Computed values

We ran r2SCAN+rVV10 on the (10-14) surface of Cs<sub>4</sub>Mg<sub>3</sub>GeI<sub>12</sub> (R-3m, rhombohedral) and found that its γ<sub>surf</sub> is 0.2 J/m^2.
We ran r2SCAN+rVV10 on the (13-1) surface of sodium niobium sulfide NaNbS<sub>6</sub> (Cc, monoclinic) and found that its γ<sub>surf</sub> is 0.3 J/m^2.
When the (11-20) surface of GaAl7Sb8 (P3m1) is calculated with DFT (r2SCAN), the γ<sub>surf</sub> is 0.6 J/m^2.
We ran DFT-PBEsol on the (103) surface of lithium nickel silicide LiNi<sub>2</sub>Si<sub>2</sub> (I4/mmm, tetragonal) (no spin) and found that its γ<sub>surf</sub> is 1.4 J/m^2.
When the (031) surface of Hf<sub>3</sub>Pt<sub>2</sub>CuInSn<sub>2</sub> (Imm2, orthorhombic) is calculated with DFT (r2SCAN), the γ<sub>surf</sub> is 1.7 J/m^2.
We ran r2SCAN+rVV10 on the (110) surface of rubidium chromium selenide Rb<sub>4</sub>CrSe<sub>4</sub> (P4<sub>2</sub>/nmc, tetragonal) and found that its γ<sub>surf</sub> is 0.2 J/m^2.
When the (103) surface of Ag-Zn compound Ag<sub>4</sub>Zn<sub>3</sub> (I4/mmm, tetragonal) is calculated with DFT (r2SCAN), the γ<sub>surf</sub> is 1.0 J/m^2.
When the (101) surface of Mg2In12Sn10PTe23 (Imm2) is calculated with r2SCAN+rVV10, the γ<sub>surf</sub> is 0.4 J/m^2.
We ran r2SCAN+rVV10 on the (0001) surface of Na2Hf6N7 (R-3m) and found that its γ<sub>surf</sub> is 0.5 J/m^2.
We ran r2SCAN+rVV10 on the (001) surface of strontium platinum germanide Sr<sub>2</sub>PtGe (Amm2, orthorhombic) and found that its γ<sub>surf</sub> is 0.6 J/m^2.
We ran DFT (r2SCAN) on the (110) surface of Gd2Pd2O7 (Fd-3m) and found that its γ<sub>surf</sub> is 1.6 J/m^2.
When the (11-21) surface of TmCuZn2O4 (P-3m1) is calculated with DFT (r2SCAN), the γ<sub>surf</sub> is 1.2 J/m^2.
When the (101) surface of TlGa<sub>5</sub>(OH)<sub>6</sub>F<sub>12</sub> (P-1, triclinic) is calculated with DFT (r2SCAN), the γ<sub>surf</sub> is 0.6 J/m^2.
When the (11-23) surface of ordered ScHf<sub>0.75</sub>Zr<sub>0.25</sub>Fe<sub>4</sub> (R3m, rhombohedral) is calculated with DFT (r2SCAN), the γ<sub>surf</sub> is 2.5 J/m^2.
When the (010) surface of BaSrLaInO<sub>5</sub> (Pnma, orthorhombic) is calculated with DFT (r2SCAN), the γ<sub>surf</sub> is 1.0 J/m^2.
When the (21-31) surface of lanthanum tungsten oxide La<sub>6</sub>WO<sub>12</sub> (R-3, rhombohedral) is calculated with DFT (r2SCAN), the γ<sub>surf</sub> is 0.7 J/m^2.